First-principles data

Formula, System, Method, Bader charge of Hf (ground state) [e], "Bader charge of Hf (with the core hole, counting its charge) [e]"
hydroxylated (001) surface of monoclinic HfO₂ with 7.6 bridging OH groups per nm², "surface Hf atom (bonded to 6 O, and to O of the adsorbate; 1.1 Å below the adsorbate-free surface's top heavy atom) beside intact adsorbed H2O, coverage 0.95 per nm²", r2SCAN on r2SCAN+rVV10 geometries, 2.65, 2.80